First-principles data

- NO adsorbate layer on the Si termination of ZrSi2(021) (axis convention c < a < b), periodic surface cell of 0.92 square nanometres: RPBE//rev-vdW-DF2 (remark: not checked against measurements; the surface itself rearranges; at best metastable in rev-vdW-DF2) mean adsorption energy per adsorbate (negative if bound) (2.2 per nm²) -1.88 eV, mean adsorption energy per adsorbate (negative if bound) (7.6 per nm²) -1.63 eV, mean adsorption energy per adsorbate (negative if bound) (10.9 per nm²) -1.41 eV